Crystal, Symmetry, System, Theory, Remark, E_vac − EF [eV]
(101̄0)-oriented CoNi₂Zn surface, R3̄m, 4.3 Å film, HSE, -, 4.27
Mn₂CoZn, -, "(110) thin film, about 8 Å thick", HSE, doubtful, 4.07
IrSb2, P21/c, "(010) surface, 9.8 Å film", HSE, -, 4.81
Pt3Ag2, I4/mmm, "(110) surface, 7.8 Å film", GGA-PBEsol, -, 5.14
(010)-oriented Fe₃Al₂ surface, Fdd2, 6.1 Å film, r²SCAN, "doubtful: the cells may differ in a second way, such as a distortion that only some of them made, so their differences needn't come from the stated change", 4.56
Ti₃WRu₂, -, "(110) thin film, about 9 Å thick, with Pt for the outermost Ru", HSE, doubtful: this k-mesh is coarse for a metal, 4.65
(112̄0)-oriented CaMgAu₂ surface, R3̄m, 11.6 Å film, GGA-PBEsol, -, 3.54
HfZr2TiTe8, P2/m, "sheet, 1 layer", HSE06+D3(BJ), -, 4.83